Computed values

r2SCAN+rVV10 run on Wulff-shaped particle of brookite (Pbca) TiO2, with H2O at Δμ = -1.0 eV (relative to the free molecule, 0 K), neglecting all but bulk and surface energies (remark: this method missed its lab check; probably wrong, as the bulk phases come out in the wrong order) finished: equivalent sphere diameter above which it is more stable than the rutile (P42/mnm) phase (at that phase's density) = 5.6 nm